Computed values

## Ga2Al2PAs3 (Pmm2)
PET-OMat-S (machine-learned potential) results
ΔEf: -0.43 eV per atom

## La5PtZn4 (P4/mmm), (110) surface, 10.5 Å film
DFT (r2SCAN) results
electron work function: 2.86 eV

## tetragonal ZnO (I4/m, No. 87), (110) surface, 11.6 Å thick film
DFT-PBEsol results
surface energy γ: 0.52 J/m²

## rhombohedral RuTlF6 (R-3m, No. 166)
hybrid DFT (HSE06) results
remark: doubtful: it includes the strain energy of another functional's geometry
ΔEf: -1.96 eV per atom